Calculated properties

Ge, Ge(i), ground-state configuration in each charge state; HSE; thermodynamic transition level ε(+2/0) relative to the valence band maximum at a hydrostatic volumetric strain of -1.5% 0.297 eV; thermodynamic transition level ε(+2/0) relative to the valence band maximum at a hydrostatic volumetric strain of +1.5% 0.301 eV; thermodynamic transition level +2/0 above the valence band edge for -2% biaxial strain on (001), in the most stable defect orientation 0.177 eV; thermodynamic transition level +2/0 above the valence band edge for +2% biaxial strain on (001), in the most stable defect orientation 0.094 eV; defect level E(+2/0) − Ev in the most stable orientation, uniaxially stressed along [110] to -1% strain 0.217 eV; defect level E(+2/0) − Ev in the most stable orientation, uniaxially stressed along [110] to +1% strain 0.231 eV
aminated monoclinic HfO2(001), with 3.8 bridging NH2 and 3.8 bridging OH per nm²; r²SCAN+rVV10 (remark: the surface is metastable, as it has a lower form; a thin slab's edges, which may be those of its other face); VBM energy with respect to the vacuum level -5.90 eV; conduction-band minimum (CBM) referenced to vacuum -1.75 eV
dimer-reconstructed clean (100) surface of silicon, p(2×2) with buckled dimers, etch step CCl4(g) → CCl (on 3 Si) + 3 Cl (each on 1 Si), with the surface's Si-Si parted (CCl4 breaking its C-Cl bond), simulation cell with a 1.18 nm² cross-section parallel to the surface; rev-vdW-DF2//r²SCAN+rVV10 (remark: not checked against measurements); Ea from the initial state of the path 0.00 eV; TS energy relative to separated reactants -0.54 eV; activation barrier in the reverse direction 5.15 eV; effective activation energy Ea,eff (largest uphill climb from any state to a later one) 0.00 eV
Rh (Fm-3m, #225), yttrium on the rhodium sublattice at the γus configuration for (111) slip by 1/6[11-2]; r²SCAN (remark: not checked against measurements); E_seg at the site nearest the fault plane, negative for binding -0.305 eV; Δγ per 1% of sites (dilute random solution estimate) -21.2 mJ/m²
reaction Ir(acac)(CO)2* → Ir(acac)(CO)* + CO* on Ir(111), acac: acetylacetonate; optB88-vdW//rev-vdW-DF2 (remark: this method puts whole depositions too far uphill); reaction energy for separately adsorbed reactants and products -0.08 eV
benzene adsorbed on Co(0001), with a full layer of H in fcc hollows, molecular adsorption, coverage 1.19 nm⁻²; vdW-DF2 (remark: not checked against measurements); adsorbate binding energy Eb (more negative = stronger binding) -0.43 eV
the aqueous equilibrium [Fe(NO3)(H2O)5]²⁺ ⇌ [Fe(NO3)(OH)(H2O)4]⁺ + H⁺, ligand, in any protonation state: nitrate; r²SCAN-D4/SMD//B3LYP-D4 with 12 explicit outer waters (remark: the same calculation in ωB97M-V/SMD missed its lab check; the method's mean absolute error on like measurements is 2.6 log units); pKa value at 25 °C 1.1
gaseous Ge(vinyl)4, name: tetravinylgermane; ωB97M-V//ωB97X-D3(BJ) (remark: not checked against measurements); ionisation energy (vertical) 9.56 eV; adiabatic ionization energy (AIE) including structural rearrangement of the cation 8.02 eV
SnO2 (P42/mnm) doped on the Sn site at an atomic ratio Mo/(Mo+Sn) of 6.25% (1.7×10²¹ cm⁻³), neutral dopants arranged periodically, fixed undoped r2SCAN cell, without spin-orbit interaction; LAK on r²SCAN geometries (remark: not checked against measurements); calculated mean energy of the lowest majority-spin impurity band in the gap (above the valence band edge) 1.23 eV; calculated bottom of the lowest majority-spin impurity band in the gap (above the valence band edge) 1.16 eV; calculated top of the lowest majority-spin impurity band in the gap (above the valence band edge) 1.29 eV; electron filling of the lowest-lying majority-spin impurity band within the bandgap 100 %; share on Mo of the lowest majority-spin impurity band in the gap 77 %; share on Mo's neighbors of the lowest majority-spin impurity band in the gap 9 %
B2OsTa2 (P4/mnc, #128), crystal structure from r2SCAN; HSE; ballistic conductance per unit area across the (001) plane 0.414 ×10¹⁵ S/m²; ballistic conductance per unit area across the (100) plane 0.399 ×10¹⁵ S/m²; ballistic conductance per unit area across the (110) plane 0.391 ×10¹⁵ S/m²; ballistic conductance per unit area across the (101) plane 0.411 ×10¹⁵ S/m²; ballistic conductance per unit area across the (111) plane 0.409 ×10¹⁵ S/m²
Si in place of one Mo atom 2.4 Å below the Si-terminated hexagonal MoSi2(10-11) surface; RPBE on rescaled rev-vdW-DF2 geometries (remark: the same calculation in rev-vdW-DF2 missed its lab check on pure metals); Si_Mo defect formation energy with chemical potentials from solid Si and solid Mo 3.14 eV; segregation energy E_seg with respect to the same type of site at a depth of 4.6 Å (negative if this site is favoured) -0.97 eV
InGaZnO4 (amorphous, low density, 5.24 g/cm³), O atom (bonded to 1 In, 1 Ga and 1 Zn at 1.84 to 2.13 Å), quenched structure 4, no defects; LAK on r²SCAN geometries (remark: such values missed their lab check; a learned potential made the glass); NQCC C_Q for ¹⁷O 3.85 MHz
gas-phase reaction BiH2(NiPr2) → BiH3 + iPrN=CMe2; ωB97M(2)//PBE0-D3(BJ) (remark: not checked against measurements); ΔH‡_298K for a single step 237.2 kJ mol⁻¹
SiMe2(NMe2)2 adsorbed on bare Ru(0001), molecular adsorption, coverage 0.99 nm⁻²; rev-vdW-DF2 (remark: the same calculation in r2SCAN+rVV10 missed its lab check); adsorbate binding energy Eb (more negative = stronger binding) -1.68 eV
clean Cu(111), etch step NF3(g) → F (on 3 Cu) + NF2 (on 1 Cu) (NF3 breaking its N-F bond), simulation cell with a 0.88 nm² cross-section parallel to the surface; r²SCAN+rVV10; zero-point energy change upon adsorption prior to reaction 0.01 eV; difference in zero-point vibrational energy between the product and the separated reactants -0.05 eV
a-Al2O3 (7.2 OH/nm²), reaction [C6H6N]* + MoOCl4 → Cl* + [C6H6N]MoOCl3 at a full inhibitor layer of aniline (bound by aniline + OH* → C6H6N* + H2O; 4.5 per nm²), A = 1.11 nm², P = 10 Pa; transition-state theory on optB88-vdW//r²SCAN+rVV10 (remark: not checked against measurements; a higher saddle may lie on the way; from a constrained structure, not a true saddle; in the adsorbed product the ligand only bridges to the surface; one patch of a glass that a learned potential made; the adsorbed precursor is ionized, so this holds only at about one per cell; the constraint may raise the top; the slab has a lower form; with estimated vibrations); log10 of the net rate per site in s⁻¹ at 250 °C, ignoring competing reactions -27.7; log10 of the net rate per site in s⁻¹ at 400 °C, ignoring competing reactions -21.6; log10 of the net rate per site in s⁻¹ at 550 °C, ignoring competing reactions -17.8